Simulation summary

Compound, Case, Functional, Remark, Result
vacant O site in amorphous In2O3, "number of atoms: 180, sample index: 7", DD-PBE0 + transition-state theory with r²SCAN prefactors, a learned potential made the glass; not checked against measurements; corrected for the glass's own relaxation, "log D (base 10, D in cm²/s) for the +2 charge state at 100 °C -22.1; log D (base 10, D in cm²/s) for the +2 charge state at 200 °C -17.4; log D (base 10, D in cm²/s) for the +2 charge state at 300 °C -14.3; log D (base 10, D in cm²/s) for the +2 charge state at 400 °C -12.1"
an O vacancy in amorphous InGaZnO4 of low density (5.24 g/cm³), 168-atom sample no. 5, DD-PBE0 + transition-state theory with r²SCAN prefactors, a learned potential made the glass; not checked against measurements; corrected for the glass's own relaxation, "log D (base 10, D in cm²/s) for the +2 charge state at 100 °C -29.2; log D (base 10, D in cm²/s) for the +2 charge state at 200 °C -23.0; log D (base 10, D in cm²/s) for the +2 charge state at 300 °C -18.9; log D (base 10, D in cm²/s) for the +2 charge state at 400 °C -16.1"
O vacancy in amorphous In–Ga–Zn–O with a cation ratio In:Ga:Zn of 3:2:1, "number of atoms: 174, sample index: 4", HISS + transition-state theory with r²SCAN prefactors, a learned potential made the glass; not checked against measurements; corrected for the glass's own relaxation; a lower path may be missing, "log D (base 10, D in cm²/s) for the +2 charge state at 100 °C -25.2; log D (base 10, D in cm²/s) for the +2 charge state at 200 °C -20.1; log D (base 10, D in cm²/s) for the +2 charge state at 300 °C -16.8; log D (base 10, D in cm²/s) for the +2 charge state at 400 °C -14.4"
interstitial H in non-crystalline Ga-Zn oxide of metal ratio Ga:Zn = 1:2, "number of atoms: 156, sample index: 5", HSE06 + transition-state theory with r²SCAN prefactors, "a learned potential made the glass; the activation energy is too high, to judge by measurements", "log D (base 10, D in cm²/s) for the +1 charge state at 100 °C -20.3; log D (base 10, D in cm²/s) for the +1 charge state at 200 °C -16.4; log D (base 10, D in cm²/s) for the +1 charge state at 300 °C -13.8; log D (base 10, D in cm²/s) for the +1 charge state at 400 °C -12.0"
interstitial H in amorphous In-Ga-Zn oxide (In:Ga:Zn = 5:1:6), 162-atom sample no. 2, HSE06 (relaxed in HSE06) + transition-state theory with r²SCAN prefactors, "a learned potential made the glass; the activation energy is too high, to judge by measurements", "log D (base 10, D in cm²/s) for the +1 charge state at 100 °C -14.2; log D (base 10, D in cm²/s) for the +1 charge state at 200 °C -11.7; log D (base 10, D in cm²/s) for the +1 charge state at 300 °C -10.1; log D (base 10, D in cm²/s) for the +1 charge state at 400 °C -9.0"
O vacancy in amorphous In–Zn–O with a cation ratio In:Zn of 1:2, average of all samples, HISS + transition-state theory with r²SCAN prefactors, a learned potential made the glass; not checked against measurements, "log D (base 10, D in cm²/s) for the +2 charge state at 100 °C -18.8; log D (base 10, D in cm²/s) for the +2 charge state at 200 °C -15.1; log D (base 10, D in cm²/s) for the +2 charge state at 300 °C -12.6; log D (base 10, D in cm²/s) for the +2 charge state at 400 °C -10.9"
O vacancy in amorphous In–Ga–O with a cation ratio In:Ga of 1:5, "number of atoms: 180, sample index: 8", HISS + transition-state theory with r²SCAN prefactors, a learned potential made the glass; not checked against measurements, "log10 of the effective defect diffusivity in cm²/s at 100 °C, Fermi level at the conduction band minimum, including trapping at charge 0 -25.7; log10 of the effective defect diffusivity in cm²/s at 200 °C, Fermi level at the conduction band minimum, including trapping at charge 0 -20.3; log10 of the effective defect diffusivity in cm²/s at 300 °C, Fermi level at the conduction band minimum, including trapping at charge 0 -16.7; log10 of the effective defect diffusivity in cm²/s at 400 °C, Fermi level at the conduction band minimum, including trapping at charge 0 -14.3"
interstitial H in non-crystalline In-Zn oxide of metal ratio In:Zn = 5:1, "number of atoms: 174, sample index: 1", HISS + transition-state theory with r²SCAN prefactors, "a learned potential made the glass; the activation energy is too high, to judge by measurements", "log D (base 10, D in cm²/s) for the +1 charge state at 100 °C -18.2; log D (base 10, D in cm²/s) for the +1 charge state at 200 °C -14.6; log D (base 10, D in cm²/s) for the +1 charge state at 300 °C -12.3; log D (base 10, D in cm²/s) for the +1 charge state at 400 °C -10.7"
interstitial H in amorphous In-Ga-Zn oxide (In:Ga:Zn = 4:2:3), mean over samples, HISS + transition-state theory with r²SCAN prefactors, "a learned potential made the glass; the activation energy is too high, to judge by measurements", "log10 of the effective defect diffusivity in cm²/s at 100 °C, Fermi level at the conduction band minimum, including trapping at charge -1 -21.0; log10 of the effective defect diffusivity in cm²/s at 200 °C, Fermi level at the conduction band minimum, including trapping at charge -1 -16.7; log10 of the effective defect diffusivity in cm²/s at 300 °C, Fermi level at the conduction band minimum, including trapping at charge -1 -13.9; log10 of the effective defect diffusivity in cm²/s at 400 °C, Fermi level at the conduction band minimum, including trapping at charge -1 -12.0"
O vacancy in amorphous In–Ga–Zn–O with a cation ratio In:Ga:Zn of 3:1:1, "number of atoms: 168, sample index: 2", HSE06 (relaxed in HSE06) + transition-state theory with r²SCAN prefactors, a learned potential made the glass; not checked against measurements, "log D (base 10, D in cm²/s) for the +2 charge state at 100 °C -22.9; log D (base 10, D in cm²/s) for the +2 charge state at 200 °C -18.4; log D (base 10, D in cm²/s) for the +2 charge state at 300 °C -15.5; log D (base 10, D in cm²/s) for the +2 charge state at 400 °C -13.5"
O vacancy in amorphous In–Ga–Zn–O with a cation ratio In:Ga:Zn of 4:1:1, average of all samples, r²SCAN + transition-state theory, a learned potential made the glass; not checked against measurements, "log D (base 10, D in cm²/s) for the +2 charge state at 100 °C -18.6; log D (base 10, D in cm²/s) for the +2 charge state at 200 °C -15.0; log D (base 10, D in cm²/s) for the +2 charge state at 300 °C -12.6; log D (base 10, D in cm²/s) for the +2 charge state at 400 °C -11.0"
O vacancy in amorphous In–Ga–Zn–O with a cation ratio In:Ga:Zn of 1:1:4, average of all samples, HSE06 (relaxed in HSE06) + transition-state theory with r²SCAN prefactors, a learned potential made the glass; not checked against measurements, "log D (base 10, D in cm²/s) for the +2 charge state at 100 °C -21.7; log D (base 10, D in cm²/s) for the +2 charge state at 200 °C -17.3; log D (base 10, D in cm²/s) for the +2 charge state at 300 °C -14.5; log D (base 10, D in cm²/s) for the +2 charge state at 400 °C -12.5"
O vacancy in amorphous In–Ga–Zn–O with a cation ratio In:Ga:Zn of 1:3:2, "number of atoms: 168, sample index: 5", HSE06 + transition-state theory with r²SCAN prefactors, a learned potential made the glass; not checked against measurements, "log D (base 10, D in cm²/s) for the +2 charge state at 100 °C -22.8; log D (base 10, D in cm²/s) for the +2 charge state at 200 °C -18.2; log D (base 10, D in cm²/s) for the +2 charge state at 300 °C -15.1; log D (base 10, D in cm²/s) for the +2 charge state at 400 °C -13.0"
O vacancy in amorphous Ga–Zn–O with a cation ratio Ga:Zn of 2:1, "number of atoms: 168, sample index: 4", HSE06 + transition-state theory with r²SCAN prefactors, a learned potential made the glass; not checked against measurements, "log D (base 10, D in cm²/s) for the +2 charge state at 100 °C -20.5; log D (base 10, D in cm²/s) for the +2 charge state at 200 °C -16.6; log D (base 10, D in cm²/s) for the +2 charge state at 300 °C -14.0; log D (base 10, D in cm²/s) for the +2 charge state at 400 °C -12.2"